{"compound": "ZnSe:Ga (F-43m, [Ga] = 1.4×10²¹ cm⁻³, 6.25% of the Zn sublattice)", "system": "periodic array of neutral dopants, at the undoped r2SCAN lattice, site symmetry -43m", "method": "r2SCAN meta-GGA", "remark": "not checked against measurements", "mean nearest-neighbor distance of Ga [Å]": 2.567, "displacement of Ga from the lattice site [Å]": 0.00, "magnetic moment per dopant [μB]": 0.93, "mean nearest-neighbor distance of the replaced atom in the undoped host [Å]": 2.454}